DFT results

SrGa(BO3)F2 in P-62c, hexagonal by r²SCAN => heat of formation -3.02 eV per atom
MgCN2 in R-3m by DD-r2SCANH => offset of the lowest direct gap above the band gap computed with DD-r²SCANH 0.78 eV
Pd5SnTe2 in I4/mmm, tetragonal by r²SCAN => principal plasma energy ratio ħω_p,mid/ħω_p,max 1, fraction of incident solar radiation absorbed by a flat surface 40 %, daylight transmittance at a film thickness of 10 nm 19 %, −ε′/ε″ (633 nm) 0.11, reflectance at 633 nm 61 %, absolute reflectance anisotropy between polarizations at 633 nm 5 points
trigonal In2S3 in P-3m1, trigonal by HSE06+D3 => computed band gap 1.33 eV [experiment: In2S3 (γ, P-3m1): optical gap = 1.88 eV (300 K, As-doped, absorption)]